Computed values

Task: estimate the BLYP result for WGe2 (I4/mmm).
Answer: density of states within about 0.4 eV of the Fermi level 0.272 states/eV per atom

Q: What does PBEsol give for LaY (P4/mmm)?
A: The transverse speed of sound in a polycrystal is 1.896 km/s and the elastic Debye temperature is 195.7 K.

Q: What does MACE-MPA-0 (machine-learned potential) give for TaSi2C3 (P3m1) (+2% uniaxial strain along [0001])?
A: The volume is 11.9 Å³/atom.

Q: What does PBEsol give for LaCuSi2 (R-3m)?
A: The resistivity times mean free path, ρλ (mean over directions) is 22.68 10⁻¹⁶ Ω m², the resistivity times mean free path, ρλ (in the basal plane) is 19.81 10⁻¹⁶ Ω m², the resistivity times mean free path, ρλ (along c) is 31.95 10⁻¹⁶ Ω m², the Poisson's ratio (Hill average) is 0.311, the longitudinal speed of sound in a polycrystal is 5.235 km/s and the transverse speed of sound in a polycrystal is 2.740 km/s.